- monoclinic ordered Sn<sub>0.6</sub>Si<sub>0.1</sub>Ge<sub>0.3</sub> (Pm): optB88-vdW (remark: doubtful: it includes the strain energy of another functional's geometry) energy of mixing from Sn3Ge2 and Sn3Si2 in the Cm structure 1.798 meV/atom